Computed values

With transition-state theory on HSE06-D3(BJ)//r2SCAN+rVV10, we obtain for the etch step (*O)3Si(CH3) + HF(g) + NH3(g) → (*O)3SiF + CH4(g) + NH3(g) (HF replacing CH3, with NH3 as the proton's relay) on α-cristobalite SiO2(101) at 4.9 Si-CH3 groups/nm² (simulation cell of 1.63 nm²) (remark: r2SCAN+rVV10 missed its lab check on barriers) a log10 of the rate constant in s⁻¹ for reaction from the adsorbed state at 25 °C of -16.0, a log10 of the rate constant in s⁻¹ for reaction from the adsorbed state at 250 °C of -4.0 and a log10 of the rate constant in s⁻¹ for reaction from the adsorbed state at 600 °C of 2.3.